DFT-HSE06 predicts that Be2TeO (Cm) has a calculated band-gap energy of 2.89 eV.
DFT (LDA) gives cubic BaF2 (initially C2/m) a calculated band-gap energy of 6.71 eV. In the lab, it shows a band gap of 10.5 eV.
DFT-HSE06 predicts that GaYF6 (Fm-3m, #225) has a calculated band-gap energy of 9.00 eV.
DFT (LDA) predicts that In2Ga3NAs4 (R3m) has a calculated band-gap energy of 0.00 eV.
ωB97X gives CdPb6Se7 (I4/mmm, #139) ((110) in-plane biaxial strain of -1%) (remark: doubtful: the k-mesh, or the interpolation on it, may be too coarse) a calculated band-gap energy of 7.54 eV.
DFT-HSE06 gives Sc3GaN4 (Pmmm) (+2.4% biaxial strain in the (010) plane) a calculated band-gap energy of 1.60 eV.
r2SCAN+SOC predicts that BaAgAu2Zn (I-4m2) has a calculated band-gap energy of 0.00 eV.
DFT-r2SCAN predicts that Zr7NbPd2 (Amm2) has a calculated band-gap energy of 0.00 eV.
DFT-HSE06 predicts that Sr3Ba3P3ICl2 (Cm, #8) has a calculated band-gap energy of 2.13 eV.
evGW0@PBEsol gives Ga2AlAs2P (Cm) a calculated band-gap energy of 1.92 eV.
GW (G0W0@r2SCAN) gives Ga3InNP2As (Pmm2, #25) a calculated band-gap energy of 0.67 eV.
GW (G0W0@PBE) gives zinc-blende ZnS (F-43m) a calculated band-gap energy of 3.37 eV. Measurements on it find a band gap of 3.6 eV (β, 0 K).
HLE17 gives ZrHfLa2O7 (Cm, #8) (under an applied pressure of 10 GPa) a calculated band-gap energy of 2.81 eV.
DD-r2SCANH gives ordered Si0.5Ge0.5 (P21, #4) (uniaxially strained by -3% along [100]) a calculated band-gap energy of 1.15 eV. Measurements on Si0.5Ge0.5 (alloy, amorphous) find an optical gap of 1.43 eV (film, hydrogenated a-Si,Ge:H, about 50 at.% Ge, magnetron sputtered, Tauc plot).
HSE12s predicts that HfTaW2Si2 (Fmm2) has a calculated band-gap energy of 0.00 eV.
DFT-r2SCAN predicts that MnKSe2 (I-4m2, #119) (same cell size and shape as KMnTe2) (remark: doubtful: it relaxed to a cell whose proportions differ from the given one's by over 8%) has a calculated band-gap energy of 0.00 eV.
DD-r2SCANH predicts that HfZnN2 (P3m1, #156) (uniaxially strained by +3% along [0001]) has a calculated band-gap energy of 3.32 eV.
r2SCAN+rVV10 predicts that MoVTiTe6 (Cm, #8) has a calculated band-gap energy of 0.00 eV.
HSE03 predicts that Cu2BaAs2 (P4/nmm, #129) (shear strain of +2.4% between the [001] and [100] directions) has a calculated band-gap energy of 0.00 eV.
TM predicts that ordered AlAs0.5Sb0.5 (P3m1, #156) has a calculated band-gap energy of 0.58 eV.
mBEEF gives CuAlSiO4 (Imma) a calculated band-gap energy of 0.85 eV.
RS-DDH predicts that KSeO2Cl (P21/m, #11) has a calculated band-gap energy of 3.47 eV.
BEEF-vdW gives SnBaO2 (Pmmn, #59) a calculated band-gap energy of 1.48 eV.
DFT-PBEsol predicts that La3GdY4Bi4 (C2/m) has a calculated band-gap energy of 0.00 eV.